PBEsol run on SnAl3 (Pm-3n) finished: energy of formation = 0.20 eV/atom
LDA run on Cd2BaCSe (P3m1) finished: energy of formation = -0.11 eV/atom
rVV10 run on ordered Nb0.5Ta0.5C (R3m) (remark: doubtful: it includes the strain energy of another functional's geometry) finished: energy of formation = -0.07 eV/atom
SevenNet-0 (machine-learned potential) run on SnO2 (I4/m) finished: energy of formation = -1.62 eV/atom; vs observed: SnO2 (P42/mnm): formation enthalpy = -577.6 kJ/mol (298 K)
RPBE run on RbFeF3 (Pm-3m) (remark: not the ground state; doubtful: it includes the strain energy of another functional's geometry) finished: energy of formation = -2.15 eV/atom
PBE+U run on Ag2CdV2O7 (P-421m) finished: energy of formation = -1.64 eV/atom
PBE+U run on HfMn9O20 (C2/m) finished: energy of formation = -1.98 eV/atom
PBEsol run on Ti4ZnGeC2 (P-6m2) (remark: doubtful: it includes the strain energy of another functional's geometry) finished: energy of formation = -0.74 eV/atom
PET-MAD-S 1.6 (machine-learned potential) run on SiC (P6_3mc), initialized in form 1 of P63mc finished: energy of formation = -0.34 eV/atom; vs observed: SiC (β, cubic, F-43m): formation enthalpy = -65.3 kJ/mol (298 K)
PET-OMat-S (machine-learned potential) run on GeSi2C3 (P3m1) finished: energy of formation = -0.04 eV/atom
PET-OMat-S (machine-learned potential) run on Zr2VCo3Si3 (Amm2) finished: energy of formation = -0.71 eV/atom
PET-OMat-S (machine-learned potential) run on AlAu2Mn (Fm-3m) finished: energy of formation = -0.28 eV/atom
PBEsol run on PdCo3Si8 (Cmmm) finished: energy of formation = -0.52 eV/atom
LDA run on ordered Hf0.25Zr0.75O2 (I-42m) (remark: doubtful: it includes the strain energy of another functional's geometry) finished: energy of formation = -3.86 eV/atom
PBEsol run on SnTiBa2O6 (P4/mmm) finished: energy of formation = -2.74 eV/atom
MS2 run on TiCu2MgO4 (P-6m2) (remark: doubtful: it includes the strain energy of another functional's geometry) finished: energy of formation = -1.72 eV/atom